First-principles data

BaCaTe4 (space group P4/nbm) by evGW0 from r2SCAN → minimum direct band gap (evGW0) 2.13 eV
LaC2IO6 (space group C2/c) by evGW0 from r2SCAN → minimum direct band gap (evGW0) 6.24 eV